DFT results

Y4Rh3Zn (Pmmm) by r2SCAN → hyperbolic bandwidth 0.00 eV, average imaginary part of the interband relative permittivity (800–2500 nm) 35
C8H10N4OS2 (P2_1) by r2SCAN+rVV10 → m_h* (∥ a) 1.3 mₑ, hole eff. mass (b direction) 2.9 mₑ
LaPdAgSn2 (P4/nmm) by r2SCAN → G 30.8 GPa, Young's modulus 82.7 GPa, Poisson ratio 0.34, D_calc 8.33 g/cc, inverse volume compressibility 87.3 GPa, A_U 0.42
K2CdUS4 (P2/m) by r2SCAN+rVV10 → electron effective mass along b 3.1 mₑ, conduction-band effective mass at 2° from [10−1] 4.4 mₑ, conduction-band effective mass at 9° from [101] 12 mₑ
Tl6SeO12 (R-3) by r2SCAN → number of electrons in occupied 2p states per O atom 4.9, occupied O 2p band center relative to the Fermi level -2.35 eV
MoCo5Ga4 (P4/mmm) by r2SCAN → (ρλ)_max (worst transport axis) 42.9 ×10⁻¹⁶ Ω m², transport spin polarization P_t 0.0 %
Cu3SbTe4 (I-42m) by r2SCAN+rVV10 → number of electrons in occupied 3d states per Cu atom 9.8, occupied Cu 3d band center relative to the Fermi level -2.72 eV, number of electrons in occupied 5s states per Sb atom 1.7, occupied Sb 5s band center relative to the Fermi level -10.31 eV, number of electrons in occupied 5p states per Sb atom 2.9, number of electrons in occupied 5s states per Te atom 1.8
Y3Ru3Zn (Cmcm) by r2SCAN → enthalpy of formation -0.35 eV atom⁻¹
Ce2ThO6 (Immm) by r2SCAN → NN Ce–O separation 2.35 angstrom, NN Th–O separation 2.40 angstrom
CaPt2InSn (P21/m) by r2SCAN → (ρλ)_max (worst transport axis) 23.8 ×10⁻¹⁶ Ω m²
C20H14N2 (P-1) by r2SCAN+rVV10 shifted to the HSE06 gap → n at 589 nm along the indicatrix axis 40° from the crystallographic c axis 1.58, refractive index at 589 nm in a direction 39° from the a axis 1.88, refractive index for 589 nm light polarised at an angle of 33° to the b-axis 2.38
CaRu2Al10 (Cmcm) by r2SCAN → single-crystal elastic constant C44 73.5 GPa, single-crystal elastic constant C55 68.0 GPa, single-crystal elastic constant C66 58.7 GPa